When Ru2O5 (space group C2/c) is calculated with r2SCAN, the bulk modulus is 170 GPa.